{"compound": "Mg₂Ga₂S₅", "space_group": "P3̄m1, no. 164", "method": "r2SCAN+D3(BJ)", "E_form [eV/atom]": -1.29}
{"compound": "K₂TeBr₄I₂", "space_group": "I4/m, no. 87", "method": "HISS", "Debye temperature from elastic wave velocities [K]": 107.1}